With dielectric-dependent r²SCAN hybrid on r²SCAN geometries, we obtain for titanium interstitial at the 30° Shockley partial in cubic silicon (Si) [Fd-3m, No. 227] (Burgers vector 1/6⟨112⟩, line along ⟨110⟩, glide plane (111), core structure: glide set, with its core atoms paired along the line, one defect per 15.4 Å of line) (remark: the same calculation in r2SCAN missed its lab check) a defect–dislocation binding energy for q = +1, positive for attraction of 0.13 eV.
Calculations on the dissociation of gaseous MgH into Mg and H atoms with CCSD(T)//ωB97X-D3(BJ) (remark: not checked against measurements) yield a bond dissociation energy at 0 K of 1.26 eV.
Calculations on the reaction O-H* + O-Hf(OH)3* → (O)2Hf(OH)2* + H2O (condensation; following O-H* + HfCl4 → O-HfCl3* + HCl and then O-HfCl3* + H2O → O-HfCl2(OH)* + HCl and then O-HfCl2(OH)* + H2O → O-HfCl(OH)2* + HCl and then O-HfCl(OH)2* + H2O → O-Hf(OH)3* + HCl; the grafted Hf is bonded to one O and two OH of the surface) on hydroxylated α-Al2O3(0001), with 15.3 bridging OH per nm² (1.37 nm² cell) with transition-state theory on ωB97M-V//r²SCAN+rVV10 (remark: not checked against measurements; the products lie above the transition state) yield a log10 k (k in s⁻¹) at 100 °C of 4.8, a log10 k (k in s⁻¹) at 200 °C of 6.5, a log10 k (k in s⁻¹) at 300 °C of 7.7 and a log10 k (k in s⁻¹) at 400 °C of 8.4.
With DD-PBE0, we obtain for H interstitial in amorphous In-Ga-Zn-O (In:Ga:Zn = 4:2:3) (site-averaged) (remark: a learned potential made the glass; not checked against measurements; some of its traps are shallow in r2SCAN, and may ionise in a larger cell) a (+/-) CTL below the CBM of -0.43 eV and a depth of the ε(+1/-1) transition level below the CBM, after any downhill hop at each charge of -0.45 eV.